Calculated properties

Task: estimate the DFT-r2SCAN result for CaScZn₄ (space group Pmmm) ((001)-plane biaxial strain: +2%).
Answer: largest Ca–ligand distance in the first coordination shell 3.405 angstrom and lattice strain perpendicular to the (001) planes -1.028 %

Q: What does DFT-r2SCAN give for RbAlO2 (space group I-42d)?
A: The formation energy per atom is -2.84 eV/atom.

Q: What does DFT-PBEsol give for AlAg₂InO₄ (space group P-3m1)?
A: The incompressibility is 141 GPa.

Q: What does HISS give for Ga₂Al₂P₃Sb (space group Cmm2)?
A: The incompressibility is 84 GPa.